CaMg2Ir (Cmcm, #63) by PBEsol → bulk modulus 57 GPa
CaCu2GaGe (Imm2, #44) by HSE06 → theoretical band gap 0.00 eV